HSE predicts that the point defect Mg_Ge in hexagonal germanium oxide (total magnetic moment 1 μB for q = +1 and 0 μB for q = 0) (remark: it has rearranged away from the named sites; the same atoms are lower as another defect; such values missed their lab check) has a relaxation energy (charge +1, from the geometry of charge 0) of 1.10 eV, a Huang Rhys factor (charge +1, from the geometry of charge 0) of 30, an effective phonon energy (charge +1, along the +1/0 configuration coordinate) of 30 meV, a relaxation energy (charge 0, from the geometry of charge +1) of 1.46 eV, a Huang Rhys factor (charge 0, from the geometry of charge +1) of 38 and an effective phonon energy (charge 0, along the +1/0 configuration coordinate) of 34 meV.

HSE predicts that a nearest-neighbor Si_Hf–Va_O pair in HZO (Pc) (O site, 2 Hf + 1 Zr neighbours at a mean 2.11 Å, net moment 0 μB at charge 0 and 1 μB at charge -1, metastable form at charge -1) (remark: it has rearranged away from the named sites; such values missed their lab check) has a relaxation energy (charge 0, from the geometry of charge -1) of 0.90 eV, a Huang Rhys factor (charge 0, from the geometry of charge -1) of 21, an effective phonon energy (charge 0, along the 0/-1 configuration coordinate) of 36 meV and an effective phonon energy (charge -1, along the 0/-1 configuration coordinate) of 35 meV.

DD-r²SCAN gives the point defect Zr_Mg in magnesia (total magnetic moment 1 μB for q = +1 and 2 μB for q = 0) (remark: such values missed their lab check) a relaxation energy (charge +1, from the geometry of charge 0) of 1.31 eV, a Huang Rhys factor (charge +1, from the geometry of charge 0) of 16, an effective phonon energy (charge +1, along the +1/0 configuration coordinate) of 78 meV, a relaxation energy (charge 0, from the geometry of charge +1) of 1.31 eV, a Huang Rhys factor (charge 0, from the geometry of charge +1) of 16 and an effective phonon energy (charge 0, along the +1/0 configuration coordinate) of 77 meV.

HSE gives Se on O's site in bixbyite In2O3 (Ia-3) (net spin 1 μB at charge +5 and 0 μB at charge +4) (remark: it has rearranged away from the named sites; one charge is never the lowest (negative U); an unsure charge correction; such values missed their lab check) a relaxation energy (charge +5, from the geometry of charge +4) of 0.90 eV, a Huang Rhys factor (charge +5, from the geometry of charge +4) of 33, an effective phonon energy (charge +5, along the +5/+4 configuration coordinate) of 23 meV, a relaxation energy (charge +4, from the geometry of charge +5) of 0.99 eV, a Huang Rhys factor (charge +4, from the geometry of charge +5) of 37 and an effective phonon energy (charge +4, along the +5/+4 configuration coordinate) of 23 meV.